Calculated properties

Within optB88-vdW, zirconium incorporated on the lanthanum sublattice in Al₃CuLa₃Pd₂ [P31m, trigonal] (1 out of 9) (remark: doubtful: it includes the strain energy of another functional's geometry) is found to have a substitution energy E_sub of 0.62 eV.
Within SevenNet-l3i5 (machine-learned potential), AgCu₄Dy [I4̄m2, tetragonal] is found to have a volume per atom of 15.2 Å^3/atom.
Cobalt incorporated on the palladium sublattice (site 1 of 4) in Ag₂MnPd₉ [P4/mmm, tetragonal] (1 out of 18) was studied in DFT (r2SCAN), where its substitution energy E_sub equals 0.24 eV.
Within DFT (r2SCAN), the (010) surface of Cs2K2OsO4 [C2/m] (9.6 Å film) is found to have a calculated bandgap of 0.27 eV.
Gallium incorporated on the palladium sublattice (site 2 of 2) in O₇P₂Pd₂ [C2/c, monoclinic] (1 out of 8) was studied in DFT (PBEsol), where its total spin moment per cell equals 0.946 Bohr magnetons and its largest on-site spin moment equals 0.351 Bohr magnetons.
Chromium incorporated on the antimony sublattice in rhombohedral Sb₂Te₃ (1 out of 14) was studied in r2SCAN+D3(BJ), where its substitution energy E_sub equals -0.65 eV.
Zirconium incorporated on the yttrium sublattice in Fe₃RuY₂ [P6₃/mmc, hexagonal] (25% Zr-doped) was studied in MS1, where its electronic density of states near the Fermi level (within about 0.4 eV) equals 0.845 states/eV per atom, its spin polarisation near the Fermi level equals -19.73 %, its total spin moment per cell equals 11.97 Bohr magnetons and its largest on-site spin moment equals 2.218 Bohr magnetons.
Within DFT (PBEsol), a neutral missing copper atom in AlCuTi₄ [P4/mmm, tetragonal] (24-atom cell, μi = μi(pure element)) is found to have a formation energy E_f of 1.49 eV.
A neutral missing tin atom in RhSnU [P6̄2m, hexagonal] (27-atom cell, μi = μi(pure element)) was studied in DFT (PBEsol), where its formation energy E_f equals 2.62 eV.
Within Stillinger-Weber (force field), CdHg₃S₂Te₃Zn [Pm, monoclinic] is found to have a transverse elastic wave velocity in the polycrystal of 1.584 km s⁻¹ and a Debye temperature (elastic) of 173.2 K.
an Ir₂V(101) slab [I4₁/amd, tetragonal] (film thickness 3.7 Å) was studied in DFT (r2SCAN), where its electronic density of states near the Fermi level (within about 0.2 eV) equals 0.742 states/eV per atom, its spin polarisation near the Fermi level equals 5.88 % and its largest on-site spin moment equals 0.283 Bohr magnetons.
Within r2SCAN+D3(BJ)-ATM, the (100) surface of MgZnO2 [P-4m2] (8.1 Å film) is found to have an ionisation energy of 5.75 eV.
RhCu5 [R32] was studied in hybrid DFT (HSE06), where its electronic density of states near the Fermi level (within about 0.4 eV) equals 0.313 states/eV per atom.
Within WC, an orthorhombic perovskite F₃FeNa(001) slab (film thickness 8.1 Å) is found to have a magnetization M of 0.80 μB/atom.
The (100) surface of NaAgIn2Te4 [I-42m] (9.6 Å film) was studied in r2SCAN+rVV10, where its electron affinity χ equals 4.05 eV.
Au₃Hf₂Pd [P4mm, tetragonal] was studied in hybrid DFT (HSE06) (remark: doubtful: it includes the strain energy of another functional's geometry), where its enthalpy of formation equals -0.76 eV atom⁻¹.
Within rev-vdW-DF2, a neutral missing tellurium atom (site 5 of 5) in Pd₃Te₁₀Zr₂ [P1̄, triclinic] (30-atom cell, μi = μi(pure element)) (remark: doubtful: it includes the strain energy of another functional's geometry) is found to have a formation energy E_f of 1.60 eV.
an O₄Rb₂U(100) slab [I4/mmm, tetragonal] (film thickness 10.8 Å) was studied in hybrid DFT (HSE06), where its calculated minimum vertical band gap equals 2.897 eV.
Within rSCAN, CdGa₂GeN₄ [I4̄2m, tetragonal] is found to have a calculated bandgap of 1.62 eV.
Within DFT (PBEsol), an Au₆CrPd₂(010) slab [C2/m, monoclinic] (film thickness 4.0 Å) (remark: not the ground state) is found to have an electronic density of states near the Fermi level (within about 0.2 eV) of 0.828 states/eV per atom, a spin polarisation near the Fermi level of 54.21 % and a largest on-site spin moment of 3.564 Bohr magnetons.
Within DFT (PBEsol), Ge substituting for Ga (site 1 of 4) in Ga4Al3P3As4 [R3m] (8.33% Ge) is found to have a calculated largest energy gap near the Fermi level of 0.631 eV and a calculated gap between the highest occupied and lowest unoccupied levels of 0.000 eV.
Within DFT (PBEsol), carbon incorporated on the nitrogen sublattice (next to 3 Hf and 3 Zr) in Hf₂N₂Zr [R3m, rhombohedral] (1 out of 14) is found to have a substitution energy E_sub of 1.89 eV.
Manganese incorporated on the iron sublattice in FeNb₂V₃ [R3̄m, rhombohedral] (1 out of 4) was studied in revTPSS, where its electronic density of states near the Fermi level (within about 0.4 eV) equals 0.952 states/eV per atom.
Platinum incorporated on the silver sublattice (next to 2 Ag, 4 Al and 6 Zn) in Ag₃Al₂Zn₄ [C2/m, monoclinic] (1 out of 12) was studied in r2SCAN-L (remark: doubtful: it includes the strain energy of another functional's geometry), where its substitution energy E_sub equals -1.70 eV.